Calculated properties

MnP-type NiSi with S substituted on Ni sites at the (101) twin boundary, solute concentration at the boundary of 1 atom/1.01 nm²; r²SCAN (remark: not checked against measurements; the solute relaxes over 1 Å off that site); segregation energy from a substitutional site in bulk NiSi (negative if bound) (most stable site) -1.84 eV